First-principles data

Q: What does PBEsol + dilute-defect thermodynamics give for a Si interstitial (Si_i) in SiZr (space group #63) (remark: not checked against measurements)?
A: The effective energy of formation of the defect at low temperature, stoichiometric crystal is 4.43 eV.

Q: What does r2SCAN+rVV10 give for an unsaturated Si bond with three Si back-bonds near the SiO2/Si0.75Ge0.25(001) interface, Si0.75Ge0.25 being strained to Si (0.8 Å into the Si0.75Ge0.25 from interface 2, total charge 0, reaction: Si-F + H2O → Si-OH + HF) (remark: one path at one site in one model; may include a change elsewhere in the stack; not checked against measurements)?
A: The E(initial) w.r.t. isolated passivated site (q = 0) + gas-phase H2O is 0.20 eV, the energy at the top of the reaction barrier, taking the isolated uncharged passivated site plus H2O in vacuum as zero is 0.91 eV and the relative energy of the final state (zero = neutral passivated site alone + H2O gas) is 0.53 eV.

Task: estimate the ωB97M-V/C-PCM//B3LYP-D4 result for the reaction of the Ga2O3 model cluster Ga(OH)2(H2O)-OGa(OH)2(H2O) with HF2⁻ and NH4⁺ in water that breaks the Ga–O bond (3 further explicit waters, etchant at 1 mol/L, its parts already together, a path on which the metal first binds the new group) (remark: this method missed its lab check; includes the metal's uptake of water; the metal may hold too few waters; forms with a further bridge, which can be much lower, were left out).
Answer: Gibbs energy change ΔG for forming the prereaction complex from the separated reactants at 25 °C -12.5 kJ/mol, free energy of the Ga–F bond-forming transition state TS1 relative to the isolated reactants at 25 °C 13.1 kJ/mol, Gibbs free energy of the first intermediate (bond intact, new non-water ligand on the metal) relative to the separated reactants at 25 °C -22.1 kJ/mol, ΔG(separated reactants → transition state 2) for forming the Ga–F bond at 25 °C -11.9 kJ/mol, relative Gibbs energy ΔG of INT2 (bond uncleaved, incoming non-water group bound to the metal, 25 °C, separated reactants as zero) -61.1 kJ/mol and relative Gibbs energy of TS3 (Ga-O scission, 25 °C, separated reactants = 0) -34.8 kJ/mol

Task: estimate the r2SCAN+rVV10 result for a top In atom (originally bonded to 3 O and 3 F) carrying 3 C2H5 (the surface has 3 F fewer) on F-terminated bixbyite In2O3(111) (3.4 F nm⁻²) (1.78 nm² cell) (remark: a state may be metastable).
Answer: atoms-in-molecules (AIM) Bader charge of In 1.29 e, total net charge on the ligands (Bader) -1.21 e, Δz of the In atom (positive outward) 2.88 Å, shortest bond length between the In atom and the surface 2.26 Å and number of remaining In–surface bonds 1

Q: What does r2SCAN give for S bound to a monovacancy in W (space group #229) (S next to 9 W)?
A: The lowest of the three local vibrational mode energies of S (host atoms fixed) is 23 meV, the intermediate ħω of the three localized S modes in a rigid host lattice is 25 meV and the highest vibrational mode energy ħω of S (host atoms fixed) is 25 meV.

Q: What does r2SCAN on r2SCAN+rVV10 geometries give for a free-standing (101) film of 12 cation layers cut from polar orthorhombic (Pca21) ZrO2 (polar axis c, with 1 × (F⁻ added on the positive face and O replaced by F on the negative face) per 37 Å² cell) (remark: not checked against measurements)?
A: The surface energy (mean of both faces, relative to the crystal and free HF and H2O at 0 K) is 0.99 J m⁻², the energy with respect to the bulk monoclinic (P21/c) phase and isolated HF and H2O molecules at 0 K is 240.9 meV per cation, the parent-crystal ΔE vs. bulk monoclinic (P21/c) is 50.0 meV per cation and the E_vac(P+ face) − E_vac(P− face) is -0.53 eV.

Q: What does transition-state theory with Eckart tunneling on r2SCAN-D4//ωB97X-D3(BJ) give for TiI4 + SiH3N(CH3)2 → Ti(N(CH3)2)I3 + SiH3I (ligand exchange, gas phase) (remark: not checked against measurements)?
A: The log₁₀ of the rate coefficient in cm³ molecule⁻¹ s⁻¹ at 100 °C in the high-pressure limit is -25.5, the log₁₀ of the rate coefficient in cm³ molecule⁻¹ s⁻¹ at 200 °C in the high-pressure limit is -23.4, the log₁₀ of the rate coefficient in cm³ molecule⁻¹ s⁻¹ at 300 °C in the high-pressure limit is -22.0 and the log₁₀ of the rate coefficient in cm³ molecule⁻¹ s⁻¹ at 400 °C in the high-pressure limit is -20.9.

Q: What does ωB97M-V/SMD//B3LYP-D4 give for Si-Si bond oxidation by peracetic acid in water (Si cluster model SiHF2-SiH3) (3 further explicit waters, etchant at 1 mol/L, multistep oxidation) (remark: this method missed its lab check)?
A: The relative electronic energy of the pre-reactive complex (separated reactants set to zero) is -28.0 kJ/mol, the electronic energy of TS1 (Si–O bond formation and H transfer) relative to the separated reactants is -18.2 kJ/mol, the relative electronic energy of the adduct intermediate (separated reactants set to zero) is -29.4 kJ/mol, the electronic energy of the second transition state relative to the separated reactants (2 Si-O bonds form, Si-Si breaks and O-O breaks) is 4.3 kJ/mol and the ΔE_el(separated reactants → product complex) is -594.8 kJ/mol.